First-principles data

| Crystal | Space group | Method | Rigidity modulus [GPa] | Elastic modulus (E) [GPa] |
|---|---|---|---|---|
| CaGdMg2 | P4/mmm | r2SCAN+rVV10 | 19 | 48 |